Task: estimate the DFT-r2SCAN result for a Si dangling bond (backed by three Si) near the interface of HfSiO4 on Si(001) (0.5 Å into the Si from interface 2, the lower (001) face of Si against HfSiO4, total charge 0, reaction: Si-Cl + H2O → Si-OH + HCl) (remark: one path at one site in one model; more than one step, with one saddle converged; not checked against measurements).
Answer: forward barrier 1.47 eV

Task: estimate the DFT-r2SCAN result for V_O close to the interface of SiO2 with unstrained Si0.25Ge0.75(001) (1.4 Å into the amorphous SiO2 from interface 1, total charge 0, reaction: Si-Si + H2 → Si-H + H-Si) (remark: one path at one site in one model; the reactants have a lower arrangement; not checked against measurements).
Answer: forward barrier 2.55 eV

Task: estimate the DFT-r2SCAN result for a near-interface Ge dangling bond with three Ge back-bonds at GeO2/Ge(111) (1.0 Å into the Ge from interface 1, total charge 0, reaction: Ge• + H2 → Ge-H + H) (remark: one path at one site in one model; the released atom ends up bonded, not free; may include a change elsewhere in the stack; the reactants have a lower arrangement; not checked against measurements).
Answer: forward barrier 0.96 eV and reaction energy (final less initial state) 0.09 eV

Task: estimate the DFT-r2SCAN result for an O vacancy near the HfO2/Ga-terminated GaAs(001) interface (0.1 Å into the GaAs from interface 1, the upper cation-terminated (001) face of GaAs against HfO2, total charge 0, reaction: the O vacancy + H2 → 2 H on its cations) (remark: one path at one site in one model; not checked against measurements).
Answer: forward barrier 1.45 eV

Task: estimate the HISS result for a non-defective Hf-O bond near the HfO2-on-Si(001) interface (1.7 Å into the amorphous HfO2 from interface 1, the upper (001) face of Si against HfO2, total charge 0, reaction: among the atoms of Hf-O + HF, a step that breaks Si-O, O-Hf, O-H and Hf-F and forms Si-F, O-H and O-Hf) (remark: one path at one site in one model; a more direct path may be much lower; not checked against measurements).
Answer: forward barrier 2.61 eV and reverse barrier 1.09 eV

Q: What does RPBE give for a near-interface N dangling bond back-bonded to two Ga and one Al for SiO2 on polar Al0.25Ga0.75N faces (0.8 Å into the Al0.25Ga0.75N from interface 2, the N face, (000-1), of Al0.25Ga0.75N against SiO2, total charge 0, reaction: N-H → bare N + H on a nearby anion) (remark: one path at one site in one model; not checked against measurements)?
A: The forward barrier is 1.24 eV, the reverse barrier is 0.18 eV and the reaction energy (final less initial state) is 1.07 eV.

Task: estimate the HISS result for an O vacancy near the interface of SiO2 on the polar faces of GaN (3.0 Å into the amorphous SiO2 from interface 1, the Ga face, (0001), of GaN against SiO2, total charge +1, reaction: Si-H-Si → Si-Si + H on a nearby anion) (remark: one path at one site in one model; not checked against measurements).
Answer: forward barrier 2.51 eV

Q: What does HISS give for an O vacancy close to the o-HfO2(100)/a-SiO2 heterointerface (3.0 Å into the orthorhombic HfO2 from interface 1, total charge 0, reaction: among the atoms of the O vacancy + H2, a step that breaks Hf-H and forms Hf-H and Hf-H) (remark: one path at one site in one model; a more direct path may be much lower; the start was held apart, and is no minimum; a doubtful saddle; no saddle lies above both ends; not checked against measurements)?
A: The forward barrier is 0.00 eV.

Task: estimate the DFT-r2SCAN result for a dangling bond on an As atom bonded to two Ga and one Al, close to the interface of As-terminated GaAs(001) with Al2O3 (1.0 Å into the GaAs from interface 2, the lower As-terminated (001) face of GaAs against Al2O3, total charge 0, reaction: As• + NH3 → As-NH2 + H) (remark: one path at one site in one model; the released atom ends up bonded, not free; not checked against measurements).
Answer: forward barrier 1.35 eV, reverse barrier 1.46 eV and reaction energy (final less initial state) -0.11 eV

Q: What does DFT-HSE06 give for an N dangling bond (backed by two Si and one Ga) near the interface of Si3N4 on the polar faces of Al0.25Ga0.75N (1.5 Å into the amorphous Si3N4 from interface 1, the metal face, (0001), of Al0.25Ga0.75N against Si3N4, total charge 0, reaction: N-H + H′2 → N-H′ + HH′) (remark: one path at one site in one model; not checked against measurements)?
A: The forward barrier is 1.50 eV, the reverse barrier is 1.50 eV and the reaction energy (final less initial state) is 0.00 eV.

Task: estimate the DFT-HSE06 result for an O-vacancy center near the dielectric/semiconductor interface of HfO2/SiO2/s-Si0.75Ge0.25(001) (strained to Si) (0.3 Å into the Si0.75Ge0.25 from interface 1, the upper (001) face of Si0.75Ge0.25 against SiO2, total charge 0, reaction: Si-Si + H2 → Si-H + H-Si) (remark: one path at one site in one model; not checked against measurements).
Answer: forward barrier 2.41 eV, reverse barrier 1.66 eV and reaction energy (final less initial state) 0.75 eV

Q: What does RPBE give for an In dangling bond (backed by two P and one O) near the interface of Al2O3 on In-terminated InP(001) (0.5 Å into the InP from interface 1, the upper cation-terminated (001) face of InP against Al2O3, total charge 0, reaction: In• + HCl → In-Cl + H) (remark: one path at one site in one model; the released atom ends up bonded, not free; a higher saddle may be missing; not checked against measurements)?
A: The forward barrier is 0.45 eV.